Simulation summary

* PtIn2 (Fm-3m, cubic), Co substitutional on In (Co_In), 1 out of 16: HSE06 substitutional energy 1.0 eV
* Sc3RhAu2 (P4/mmm, tetragonal), neutral Sc vacancy defect (Vac_Sc) (next to 4 Au, 4 Rh and 6 Sc), 24-atom supercell: HISS average DOS within approximately ±0.4 eV of the Fermi level 0.484 states/eV per atom
* Ba3Ga5 (P63/mmc), Y substituting for Ba (18-fold site), 1 in 12: r²SCAN average DOS within approximately ±0.4 eV of the Fermi level 0.399 states/eV per atom
* ZrTi2WC4 (C2/m, monoclinic): HISS atomic volume 11 Å³/atom
* HfTi3Ge2Si6 (C2, monoclinic), Al substitutional on Ge (Al_Ge) (10-fold site), 1 out of 6: SevenNet-0 (machine-learned potential) substitutional energy 0.0 eV
* LaGaOSe2 (Pca21, orthorhombic), neutral Li interstitial (Li_i), 40-site supercell, all Δμ = 0 relative to the elemental phases: MS1 (remark: doubtful: it includes the strain energy of another functional's geometry) formation energy -0.2 eV
* Ga8Al3 (C2/m, monoclinic), neutral Ga vacancy defect (Vac_Ga) (site 2 of 4), 44-atom simulation cell, Ga-rich chemical potentials: PET-OMat-S (machine-learned potential) formation energy 0.2 eV
* Ge7C (Pm, monoclinic), P substitutional on Ge (P_Ge) (site 3 of 7), 1 out of 28: SevenNet-l3i5 (machine-learned potential) substitutional energy -0.4 eV
* MgAl2Se4 (I-4, tetragonal), I substitutional on Se (I_Se), 1 out of 20: PBEsol+D3(BJ) calculated largest E_g near the Fermi energy 2.427 eV, calculated HOMO-LUMO energy gap ΔE_HL 0.000 eV
* CuSn2(100) (Pnma, orthorhombic), film 8.0 angstroms in thickness: HSEsol average DOS within approximately ±0.2 eV of the Fermi level 0.396 states/eV per atom
* Y2Ni4ZnAs3 (C222, orthorhombic), Cu substitutional on Ni (Cu_Ni) (site 2 of 3), 1 out of 12: r²SCAN average DOS within approximately ±0.4 eV of the Fermi level 0.483 states/eV per atom
* Sr3Ga2P4 (C2/c), In substituting for Ga, 1 in 8: HSE06 calculated largest E_g near the Fermi energy 1.776 eV, calculated HOMO-LUMO energy gap ΔE_HL 1.776 eV
* Ba3RuFe2O9 (P-3m1, trigonal), Re substitutional on Fe (Re_Fe), 1 out of 4: PBEsol average DOS within approximately ±0.4 eV of the Fermi level 0.333 states/eV per atom, spin polarization near the Fermi level -25.86 %, total spin magnetic moment of the cell 15.33 μB, largest local spin magnetic moment μ_spin 3.526 μB
* TiMo3(010) (Immm, orthorhombic), film 6.6 angstroms in thickness: r²SCAN calculated band-gap energy 0.0 eV
* BaCu2P2 (P4/nmm): r2SCAN+SOC average DOS within approximately ±0.4 eV of the Fermi level 0.352 states/eV per atom
* nickel monosilicide (Pmmn, orthorhombic), Sb substitutional on Si (Sb_Si), 1 out of 16: PET-OMAD-S (machine-learned potential) substitutional energy 2.1 eV